DFT results

| crystal | case | method | quadrupole coupling eQVzz/h of ⁶⁹Ga [MHz] | field-gradient asymmetry η | net spin on the atom (in its Voronoi cell) [electrons] | net s spin on the atom (in its PAW sphere) [electrons] | net p spin on the atom (in its PAW sphere) [electrons] |
|---|---|---|---|---|---|---|---|
| alpha-gallium nitride | Co_i, charge +1, spin 1, about C3v symmetry, nucleus: Ga with 4 N at 1.94 to 1.97 Å, 3.98 Å from the atom with the most spin, mean of 3 alike | hybrid DFT (HSE06) | 8.15 | 0.15 | 0.005 | 0.001 | 0.003 |